PBEsol predicts that Cu2ZnTiS4 (Pmn21, orthorhombic) has a theoretical density of 4.158 g cm⁻³, an average nearest-neighbour interatomic distance of 2.272 Å, a unit-cell parameter a of 7.457 Å, a length of lattice vector b of 6.402 Å, a c lattice constant of 6.166 Å and a minimum pair distance r_min around Cu sites of 2.257 Å.